cubic double perovskite strontium aluminum niobate, uniaxial strain ε = +1.5% along [111]; HSE; computed band gap: 4.45 eV
chalcopyrite ZnSiP2 (I-42d), +1.5% biaxial strain in the (001) plane; SOGGA11; energy relative to the unstrained cell: 2.671 meV/atom; mean in-plane stress, positive in tension: 1.557 GPa
Ni5SiAs (P4/mmm); PET-OMat-S (machine-learned potential); bulk modulus: 182 GPa
Hf2SnSb3 (P-4m2), +1.5% isotropic strain within the (100) plane; GGA-PBEsol; density of states within about 0.2 eV of the Fermi level: 0.356 states/eV per atom; energy relative to the unstrained cell: 5.354 meV/atom; mean in-plane stress, positive in tension: 2.400 GPa
La2Zn3 (P-3m1), on the lattice of Sr2Zn3; HSEsol+SOC; computed band gap: 0.00 eV
LaScMo10 (I4/mmm); HSE; density of states within about 0.4 eV of the Fermi level: 0.578 states/eV per atom
CsNO2 (Cm); GGA-PBEsol; computed band gap: 2.49 eV
Hf4AuN2S (P-6m2); GGA-PBEsol; computed band gap: 0.00 eV
LaZrZnCd (I4/mmm); GGA-PBEsol; formation energy: -0.17 eV/atom
VCrIr3Mn3 (P-6m2); r²SCAN-L; density of states within about 0.2 eV of the Fermi level: 1.398 states/eV per atom
AlVO4 (F-43m), +1% biaxial strain in the (001) plane; r²SCAN; lowest optical phonon at the zone centre (negative if imaginary): 25.43 cm⁻¹
chalcopyrite CuBS2, uniaxial strain ε = +4.5% along [001]; GGA-PBEsol; lowest optical phonon at the zone centre (negative if imaginary): 106.6 cm⁻¹; mean lattice thermal conductivity at 300 K: 13.69 W/(m K); lattice thermal conductivity across the c axis at 300 K: 13.13 W/(m K); lattice thermal conductivity along the c axis at 300 K: 14.80 W/(m K); mean lattice thermal conductivity at 300 K with a single isotope of each element: 13.88 W/(m K)